{"compound": "tetragonal Al2 Ga1 N5 Tl2", "space_group": "I-4m2", "method": "PET-OMAD-S+D3(BJ) (machine-learned potential)", "ΔHf [eV/atom]": -0.38}
{"compound": "trigonal Be1 Cd1 S1 Se1", "space_group": "P3m1", "method": "PBEsol+D3(BJ)", "ΔHf [eV/atom]": -0.64}
{"compound": "tetragonal Al2 Pd3", "space_group": "I4/mmm", "method": "PET-OMAD-S (machine-learned potential)", "ΔHf [eV/atom]": -0.85}
{"compound": "tetragonal Ag4 Al5 Ni1", "space_group": "P4/mmm", "method": "LAK", "remark": "doubtful: it includes the strain energy of another functional's geometry", "ΔHf [eV/atom]": 0.00}
{"compound": "PtRhIn2", "space_group": "P4/mmm", "method": "r²SCAN+rVV10+SOC", "ΔHf [eV/atom]": -0.49}
{"compound": "cubic Cr1 W3", "space_group": "Fm-3m", "method": "HSE06", "ΔHf [eV/atom]": 0.32}
{"compound": "tetragonal Ir3 Ru1", "space_group": "I4/mmm", "method": "PET-MAD-S 1.6 (machine-learned potential)", "ΔHf [eV/atom]": -0.02}
{"compound": "tetragonal Ag1 Rb1 Se1", "space_group": "P4/nmm", "method": "HSE06", "ΔHf [eV/atom]": -0.75}
{"compound": "KSrSb", "space_group": "F-43m", "method": "MS2", "ΔHf [eV/atom]": -0.75}
{"compound": "rhombohedral Al4 In3 P4 Sb3", "space_group": "R3m", "method": "HSE06", "ΔHf [eV/atom]": -0.31}
{"compound": "ScAlN2", "space_group": "P2/m", "method": "HSE06", "remark": "doubtful: it includes the strain energy of another functional's geometry", "ΔHf [eV/atom]": -1.61}
{"compound": "Rb2CdZnP2", "space_group": "P-6m2", "method": "BEEF-vdW", "ΔHf [eV/atom]": -0.37}
{"compound": "tetragonal Cd1 Sn1 Te4 Zn2", "space_group": "I-4", "method": "HSE06", "remark": "doubtful: it includes the strain energy of another functional's geometry", "ΔHf [eV/atom]": -0.41}
{"compound": "monoclinic Bi1 Cd1 F8 Sb1", "space_group": "Cm", "method": "LAK", "remark": "doubtful: it includes the strain energy of another functional's geometry", "ΔHf [eV/atom]": -2.66}
{"compound": "triclinic O1 S7 Si4", "space_group": "P1", "method": "r²SCAN", "ΔHf [eV/atom]": -0.95}
{"compound": "Sc2TeSe", "space_group": "P-6m2", "method": "r²SCAN", "ΔHf [eV/atom]": -1.57}